Calculated properties

* Y3Ge2S (Immm): r²SCAN electronic density of states at the Fermi level N(EF) 0.41 per eV per atom